Computed values

compound, space group, theory, result
WMo, Cmmm, MACE-MPA-0 (machine-learned potential), bulk modulus 339 GPa
BeCd3O4, "I-42m, no. 121", DFT (PBEsol), density 6.471 g/cm³; mean distance to the nearest neighbour 1.867 Å; lattice constant a 4.767 Å; lattice constant c 9.264 Å; mean distance from the Cd site to its 4 nearest neighbours 2.200 Å